Computed values

Task: estimate the r²SCAN result for aluminum-doped ZrO₂, monoclinic P21/c polymorph, 6.25% cation-site substitution, 1.56% of O sites vacant as compensation (on a (111) polar-phase template at +2% epitaxial strain, in its own energetically favored orientation, one Zr₃₀Al₂O₆₃ quasirandom configuration) (remark: not checked against measurements; the polar phase is strongly distorted).
Answer: energy difference from the polar Pca2_1 film, E − E_film(Pca2_1) 10.6 meV per formula unit

Task: estimate the r2SCAN ΔSCF on r2SCAN+rVV10 geometries result for a C atom (in C5H2F6O2; bonded to O and 2 C, and to C of the surface) of reacted hexafluoroacetylacetone (enol) (turned into C6H5F6O2 (with CH3 from the slab, on Si)) on α-cristobalite SiO₂(101) slab terminated by 2.4 Me3SiO and 2.4 OH groups per nm² of surface (adsorbed at an areal density of 0.61/nm²) (remark: not checked against measurements; one of several forms of this termination; other products may be lower).
Answer: C 1s binding energy shift relative to C bonded to O and 2 C in gas-phase Hhfac (heavy-atom neighbors at 1.31, 1.36 and 1.52 Å) -1.93 eV, initial-state part of the C 1s shift (relative to C bonded to O and 2 C in gaseous Hhfac, 1.31, 1.36 and 1.52 Å from its heavy neighbours) -1.21 eV and final-state (screening) part of the C 1s shift (relative to C bonded to O and 2 C in gaseous Hhfac, 1.31, 1.36 and 1.52 Å from its heavy neighbours) -0.72 eV

Task: estimate the r²SCAN result for an As• defect bonded to one each of Al, Ga and In near the Al₂O₃/In₀.₅Ga₀.₅As(001) (As-terminated) interface (1.1 Å into the In0.5Ga0.5As from interface 1, the upper As-terminated (001) face of In0.5Ga0.5As against Al2O3, total charge 0, reaction: among the atoms of As• + H2O, a step that breaks O-H and forms As-H) (remark: one path at one site in one model; a more direct path may be much lower; may include a change elsewhere in the stack; not checked against measurements).
Answer: ETS relative to neutral DB + H₂O(g) -0.23 eV

Q: What does transition-state theory on r2SCAN+rVV10 give for the reaction Ru(tmm)(CO)3 → Ru(tmm)(CO)3* (between the inhibitors; Ru(tmm)(CO)3 = tricarbonyl(trimethylenemethane)ruthenium) at a full inhibitor layer of butanal (bound by butanal → C4H7O* + ½ H2; 4.0 per nm²), less one molecule per cell, on clean W(110) (1.48 nm² supercell, gas pressure 10 Pa) (remark: not checked against measurements; from a constrained structure, not a true saddle; the inhibitors move aside, over an unknown barrier; the top may be a constrained point on the way into the layer; with estimated vibrations)?
A: The log10 A (s⁻¹), reaction from the adsorbed state, 250 °C is 13.5 and the log10 of the rate constant from the adsorbed state in s⁻¹ at 250 °C is 4.0.

Q: What does HSE06-D3(BJ)//r2SCAN+rVV10 give for the reaction O-H* + HfCl4 → O-HfCl3* + HCl (first ligand exchange) on hydroxylated rutile SnO₂(110) with 4.7 on-top OH and 4.7 bridging OH per square nanometre (1.29 nm² supercell) (remark: not checked against measurements; sensitive to the slab's thickness)?
A: The net reaction energy including product desorption, from separated reactants to separated products is -1.00 eV, the E(adsorbed products) − E(separated reactants), before desorption is -1.42 eV and the energy needed to release the adsorbed product into the gas phase is 0.41 eV.

Q: What does LAK + Boltzmann transport with a constant mean free path give for padmaite (BiPdSe) (r2SCAN-relaxed structure) (remark: not checked against measurements)?
A: The transverse orbital magnetoresistance Δρ/ρ at Bλ = 100 T nm (averaged over three axes) is 1.7 %, the transverse orbital magnetoresistance Δρ/ρ at Bλ = 1000 T nm (averaged over three axes) is 73 %, the longitudinal orbital MR ratio [ρ(B) − ρ(0)]/ρ(0) at Bℓ = 100 T nm, three-axis mean is 0.92 % and the longitudinal orbital MR ratio [ρ(B) − ρ(0)]/ρ(0) at Bℓ = 1000 T nm, three-axis mean is 23 %.

Q: What does RPBE on rescaled rev-vdW-DF2 geometries give for one O atom replacing one Si atom 4.5 Å under the Si-terminated (011) face of IrSi (lattice parameters b < a < c) (remark: the same calculation in rev-vdW-DF2 missed its lab check on pure metals)?
A: The substitutional formation energy E_f (μ_O from gaseous H₂O minus H₂, μ_Si from bulk solid Si) is 5.15 eV.

Q: What does HSE06 on r2SCAN geometries give for Be on Zn's site at the I2 stacking fault on (0001) in zinc oxide (ZnO) in P6₃mc, No. 186 (in the q = 0 charge state) (remark: not checked against measurements)?
A: The ΔE_seg (site adjacent to the fault plane, nearest position, negative = segregation favored) is 0.036 eV and the segregation energy at the lowest-energy site near the fault (negative = bound) is 0.000 eV.

Q: What does a collision-limit estimate on CCSD(T)//PBE0-D3(BJ) give for the gas-phase reaction AsI → As + I (remark: not checked against measurements)?
A: The log₁₀ of the upper-bound high-pressure-limit rate coefficient in s⁻¹ at 200 °C is -6.3, the log₁₀ of the upper-bound high-pressure-limit rate coefficient in s⁻¹ at 300 °C is -2.7 and the log₁₀ of the upper-bound high-pressure-limit rate coefficient in s⁻¹ at 400 °C is -0.2.

Task: estimate the rev-vdW-DF2 result for the reaction Ta(NH2)Cl4* → TaCl4* + NH2* on N-terminated ε-TaN(10-11) (remark: this method missed its lab check; a bond is so stretched that an adsorbate may be little more than its pieces).
Answer: activation energy (Ea) relative to the adsorbed reactant state 0.28 eV

Task: estimate the r2SCAN+rVV10 result for Zr-substituted Ruddlesden-Popper Sr₃Ti₂O₇ (1 Zr on Ti sites per 2 f.u.) (C2 symmetry, relaxed to zero stress) (remark: not checked against measurements).
Answer: normalized projection of the VBM onto O atoms 0.98 and fraction of Ti character at the bottom of the conduction band 0.95

Q: What does HSE06 on r2SCAN+rVV10 geometries give for B in place of Ga paired with Sc in place of Ga at the 180° domain wall on (10-10) in wurtzite GaN (the zigzag inversion boundary IDB*, charge 0, defect at (0.333, 0.667, 0) and (-0.333, 0.333, -0.5) of the non-polar parent's cell, one defect per 99 Å² of wall, wall moving held flat) (remark: not checked against measurements)?
A: The overall DW propagation barrier across the defect site (easier direction) is 3.625 eV, the overall barrier to wall passage through the defect, higher-barrier direction is 3.701 eV and the DW migration barrier, defect-free, same wall area is 3.425 eV.

Q: What does RPBE on rescaled rev-vdW-DF2 geometries give for H absorbed interstitially just beneath the NiSi(111) surface with Ni/Si termination (axes b < a < c, the most weakly bound atom of an adsorbed layer of 10.4 H atoms/nm² (8 per cell), with the others left on the surface, most stable site up to 2.15 Å deep) (remark: the same calculation in rev-vdW-DF2 missed its lab check on pure metals; reference state: metastable, as a structure with two adatoms bonded lies lower)?
A: The relative energy vs. surface H is 0.43 eV.

Task: estimate the r²SCAN result for an O atom (bonded to 3 Zn; 2.51 Å from the defect) at an O vacancy (charge +2; the missing O was bonded to 1 Ga and 3 Zn; nearest metals Ga at 2.1 Å, Zn at 2.2 Å, Zn at 2.4 Å, Zn at 3.1 Å and Zn at 3.1 Å) in amorphous Ga-Zn oxide (Ga:Zn = 1:2) (remark: such values missed their lab check; a learned potential made the glass).
Answer: ¹⁷O NMR quadrupolar coupling parameter C_Q 4.59 MHz and ηQ 0.78

Q: What does transition-state theory on ωB97M(2)//PBE0-D3(BJ) give for the gas-phase reaction NiCp2 + H2O → NiCp(OH) + CpH (remark: not checked against measurements; the barrier from the reactants' complex may be much higher)?
A: The log10(k′/s⁻¹), with k′ the pseudo-first-order rate constant at 100 Pa co-reactant and 200 °C is -11.9, the log10(k′/s⁻¹), with k′ the pseudo-first-order rate constant at 100 Pa co-reactant and 300 °C is -9.2 and the log10(k′/s⁻¹), with k′ the pseudo-first-order rate constant at 100 Pa co-reactant and 400 °C is -7.3.

Q: What does harmonic transition-state theory on RPBE//rev-vdW-DF2 give for the decomposition of adsorbed MoO₂(NH₃)Br to adsorbed MoO₂Br and NH₃ over the Mo/N-terminated (001) surface of β-Mo₂N?
A: The log10 of the forward rate constant in s⁻¹ at 200 °C is 5.7, the log10 of the forward rate constant in s⁻¹ at 300 °C is 6.9 and the log10 of the forward rate constant in s⁻¹ at 400 °C is 7.8.